Computed values

Within HSE, the (1 1 0) facet of tetragonal Ba2MgSr [P4/mmm, #123] (9.2 Å thin film) (remark: doubtful: it includes the strain energy of another functional's geometry) is found to have a surface formation energy of 0.37 J/m2.
The (1 0 0) facet of tetragonal cadmium(II) oxide [I4/m, #87] (9.0 Å thin film) was studied in HSE, where its E_vac − E_CBM equals 4.22 eV.
The (101) surface of Ta4NiP [P4/mcc] (5.7 Å film) was studied in r²SCAN, where its electronic DOS in a window of about ±0.2 eV centered on the Fermi energy equals 0.951 states/eV per atom.
Within r²SCAN, the (10-10) facet of hexagonal Al3PdSi2Y3 [P-62m, #189] (17.8 Å thin film) is found to have an average nearest-neighbour interatomic distance of 2.725 Å, a height difference between the highest and lowest nuclei in the film of 16.78 Å and a minimum distance between any two atoms of 2.599 Å.
The (1 1 0) facet of tetragonal AlMn2Si [P4/mmm, #123] (4.1 Å thin film) was studied in r2SCAN+rVV10, where its calculated electronic band gap equals 0.00 eV.
The (100) surface of Y2Ge5 [Pmmn] (5.8 Å film) was studied in GGA-PBEsol, where its surface formation energy equals 1.22 J/m2.
Within r²SCAN, a slab cut parallel to the (001) plane of Ge6NbTi2 (approximately 14 Å in thickness, {0001}-oriented in the parent hexagonal frame, molybdenum in place of the outermost titanium) is found to have a WF of 4.54 eV.
Within HSEsol, the (0 0 1) facet of monoclinic nickel(II) tungstate [P2_1/c, #14] (10.0 Å thin film) is found to have an E_vac − E_CBM of 4.87 eV.
tetragonal Ga2HfZr2 [P4/mbm, #127] was studied in r²SCAN, where its cell parameter a equals 7.266 Å, its unit-cell edge length c equals 3.725 Å, its mass per unit volume equals 8.450 g/cm3, its average nearest-neighbour interatomic distance equals 2.706 Å and its minimum distance between any two atoms equals 2.553 Å.
A substitutional lanthanum impurity at the yttrium site (La_Y) (site 3 of 3) in monoclinic N6ScY5 [C2/m, #12] (sublattice concentration 1/15) was studied in rVV10 (remark: doubtful: it includes the strain energy of another functional's geometry), where its ΔE_sub equals 1.46 eV.
A substitutional calcium impurity at the strontium site (Ca_Sr) in orthorhombic Cu3InSn4Sr2 [C222, #21] (sublattice concentration 1/6) was studied in r²SCAN, where its cell parameter a equals 6.314 Å, its b lattice parameter equals 6.324 Å, its unit-cell edge length c equals 11.67 Å, its doped-site bond distance d_avg, averaged over the 16 nearest neighbours equals 3.530 Å and its atomic volume change ΔΩ/Ω_0 equals -0.823 %.
Within PET-OMat-S (machine-learned potential), monoclinic ordered Sn0.2Ge0.8Te [Cm, #8] is found to have an average volume per atom of 29.4 Å^3/atom.
The (1 1 0) facet of orthorhombic ordered Cd0.5Zn0.5S [Pna2_1, #33] (10.3 Å thin film) was studied in HISS, where its calculated minimum direct band gap equals 3.131 eV.
TiF3 [Pm-3m] was studied in LDA, where its electronic DOS in a window of about ±0.4 eV centered on the Fermi energy equals 0.608 states/eV per atom, its spin polarisation in the vicinity of the Fermi level equals 71.07 % and its maximum spin magnetic moment on a single atom equals 0.814 Bohr magnetons.
orthorhombic MoSi4V [Cmme, #67] was studied in r²SCAN (remark: doubtful), where its Hill shear modulus equals 160.5 GPa, its Poisson's ratio (Hill) equals 0.186, its polycrystalline longitudinal sound velocity equals 8.679 km s⁻¹, its shear sound speed (polycrystalline) equals 5.388 km s⁻¹ and its θ_D^el equals 752.5 K.
tetragonal GaN4PZn2 [I-4, #82] was studied in GGA-PBEsol, where its cell parameter a equals 4.458 Å, its unit-cell edge length c equals 8.495 Å, its mass per unit volume equals 5.654 g/cm3, its average nearest-neighbour interatomic distance equals 1.787 Å and its minimum distance between any two atoms equals 1.663 Å.
A substitutional lithium impurity at the gallium site (Li_Ga) in tetragonal GaSiZr4 [I422, #97] (sublattice concentration 1/4) was studied in r²SCAN, where its electronic DOS in a window of about ±0.4 eV centered on the Fermi energy equals 0.818 states/eV per atom.
The (1 1 0) facet of cubic LaPdRuY [F-43m, #216] (7.4 Å thin film) was studied in GGA-PBEsol, where its WF equals 3.40 eV.
tetragonal zinc(II) selenide [P4_2/mnm, #136] was studied in revTPSS (remark: doubtful: it includes the strain energy of another functional's geometry), where its E_f equals -0.59 eV per atom. Experiment gives ZnSe (F-43m) a formation enthalpy of -163 kJ/mol (298 K).
A slab cut parallel to the (110) plane of La2Sr (approximately 8 Å thick) was studied in WC, where its WF equals 1.65 eV.
A neutral bromine vacancy defect (Vac_Br) in rhombohedral Br6PbRb4 [R-3c, #167] (44-atom supercell) was studied in r²SCAN, where its calculated max. energy gap near E_F equals 2.338 eV and its calculated gap between the highest occupied and lowest unoccupied levels equals 1.292 eV.
triclinic AgO3PSZn [P1, #1] was studied in SevenNet-l3i5 (machine-learned potential), where its bulk elastic modulus equals 46 GPa.
Within r2SCAN+D4, the (1 1 0) facet of monoclinic AlAuS2 [P2/c, #13] (9.4 Å thin film) is found to have a surface formation energy of 0.84 J/m2.
P substituting for Sn (next to 2 Ge and 2 Si) in Sn2GeSi9 [P1] (1 in 4) was studied in r²SCAN (remark: doubtful), where its ΔE_sub equals 0.00 eV.